Simulation summary

At the r2SCAN+rVV10 level, AuLi₃O (space group Pm-3m, #221) shows a ΔH_f of -1.25 eV atom⁻¹.
According to PBE0, Sr23AgZr4O32 (space group Cmmm) (remark: the magnetic order is undecided) has a magnetic moment of 0.02 μB per atom.